First-principles data

HSE06@PBE predicts that cubic CdSe (F-43m) has a calculated lowest direct band-gap energy E_dir of 1.388 eV. In the lab, CdSe (F-43m) shows a band gap of 1.7 eV (sphalerite, 300 K, direct).

GGA-PBE gives tetragonal MoWO5 (I4mm) (15 GPa) a density of states within about 0.2 eV of the Fermi energy of 0.436 states/eV per atom.